Simulation summary

RS-DDH predicts that rutile SnO2 (ε_biax = -3% in the (110) plane) has a calculated smallest direct gap of 4.029 eV. Experimentally, SnO2 (P42/mnm) has a band gap of 3.5 eV (n-type electrode).